Simulation summary

Q: What does LDA give for a single layer of SnS-type GeTe (relaxed from a polar initial structure) (remark: not checked against measurements)?
A: The valence band maximum with respect to the top-surface vacuum level is -4.225 eV and the vacuum-aligned CBM (top-side vacuum reference) is -3.646 eV.

Task: estimate the PBEsol result for As substituting for Si at the metastable form of the coincidence interface of C54 TiSi2(001) with N-terminated wurtzite AlN(000-1) (one solute atom per 0.79 nm², matched at 4:9 surface cells, rotated by 0.1°, AlN strained by 2.5% and 1.9%, with a the shortest axis and c the longest) (remark: not checked against measurements; an idealized interface, with no sites tried inside the AlN; the clean interface may be only metastable).
Answer: lowest segregation energy, referenced to a substitutional site in bulk TiSi2 (negative values favour segregation) -0.14 eV

Q: What does r²SCAN on r²SCAN+rVV10 geometries give for a surface In atom (bonded to 5 O, and to Cl of the adsorbate; 0.8 Å below the adsorbate-free surface's top heavy atom; one of 2 alike) beside reacted SiH2Cl2 (split into ClH2Si (on O) and Cl (on In)) on bare bixbyite In2O3(111) (coverage 0.56 per nm²) (remark: other products may be lower)?
A: The In Bader charge (ground state) is 1.90 e, the net Bader charge of the core-ionized indium atom, core-hole charge included is 2.31 e and the highest minus lowest initial-state In 3d5/2 core-level shift (CLS) among like atoms is 0.26 eV.

Q: What does rev-vdW-DF2 give for the band of the C-C stretch of CH bonded to two C and Pt (mixed with the bend of CH bonded to two C and Pt; antisymmetric deformation of CH3 bonded to Pt; the highest in wavenumber of 4 such; one mode per cell) at the reacting site after the step Pt(MeCp)Me3 → C9H15Pt* + H* (Pt(MeCp)Me3 dissociates at a C-H bond of the ring's methyl) on Ru(0001), with a quarter layer of O in hcp hollows (2×2) (cell area 1.0 nm²) (remark: the product may have lower forms)?
A: The average length of the stretching bonds is 1.413 Å.